Hf2Zr2TiN5 in R-3m, (0001) in-plane biaxial strain of +1% by WC => DOS near E_F (about ±0.2 eV) 0.374 states/eV per atom
WMoSiN in Pmm2, +2% uniaxial strain along [010] by GGA-PBEsol => DOS near E_F (about ±0.2 eV) 0.394 states/eV per atom, Fermi velocity averaged over the Fermi surface 3.867 10⁵ m/s, strain-induced change in total energy 3.594 meV atom⁻¹, applied uniaxial stress (σ > 0 for tension) 5.266 GPa
Pt2BeSi in Fm-3m by r²SCAN => DOS near E_F (about ±0.2 eV) 0.402 states/eV per atom, Fermi velocity averaged over the Fermi surface 8.186 10⁵ m/s
Ti2PSn in P6_3/mmc by GGA-PBE => DOS near E_F (about ±0.2 eV) 0.795 states/eV per atom
CeTe3, sheet by LDA (remark: doubtful) => DOS near E_F (about ±0.2 eV) 1.606 states/eV per atom, spin polarisation in the vicinity of the Fermi level 79.56 %
CuZn2Te3 in P3m1, under 2 GPa pressure by GGA-PBEsol => DOS near E_F (about ±0.2 eV) 0.371 states/eV per atom
NbSSe, two-dimensional structure by LDA => DOS near E_F (about ±0.2 eV) 0.919 states/eV per atom, mean in-plane stiffness (2D Young's modulus) 92.41 N/m
MoNb2CN2 in P3m1 by GGA-PBEsol => DOS near E_F (about ±0.2 eV) 0.510 states/eV per atom, Hill-averaged shear modulus G_H 121.7 GPa, aggregate Young's modulus Y (VRH) 323.6 GPa, single-crystal elastic constant C11 501.6 GPa, single-crystal elastic constant C12 225.9 GPa, single-crystal elastic constant C13 239.9 GPa